Computed values

Calculations on gaseous SnCl(OEt)⁻ (doublet, anion of: chloro(ethoxo)tin) with ωB97X-D3(BJ) yield a zero-point vibrational energy (ZPVE) of 1.913 eV.